formula	space group	system	functional	result
CuZn2AlS4	I-42m	(110) facet, Zn2S2-terminated, with CuAlS2 beneath and, on the other side, CuAlS2-terminated, with Zn2S2 beneath	DFT (r2SCAN)	average surface formation energy 0.61 J/m^2; tensile surface stress averaged over both faces and all in-plane directions 0.2 N/m
EuRu2Si2	I4/mmm	(101) facet, terminated by half a plane of Eu, with Ru beneath	DFT (r2SCAN)	local moment on the europium atoms nearest the surface 6.84 Bohr magnetons